DFT results

* ordered Hf0.5Zr0.5O2 (Pc), Ga dopant on a Hf site, polar orthorhombic phase, Hf and Zr in alternate (001) planes, charge +1, spin 1, about C1 symmetry, nucleus: Zr with 7 O at 2.02 to 2.35 Å, 2.35 Å from the atom with the most spin: PBEsol on HSE06 geometries (remark: a lower, rearranged state exists) CQ(⁹¹Zr) -37.5 MHz, net unpaired spin inside the atomic Voronoi polyhedron -0.010 electrons
* monoclinic ZrO2 (P21/c), F on O's site, charge 0, spin 1/2, on the O site with 3 Zr at a mean 2.09 Å, about C1 symmetry, nucleus: Zr with 6 O at 2.09 to 2.29 Å and 1 F at 2.22 Å, with the most spin: HSE06 (remark: not checked against measurements) CQ(⁹¹Zr) -23.9 MHz, quadrupolar asymmetry parameter ηQ 0.52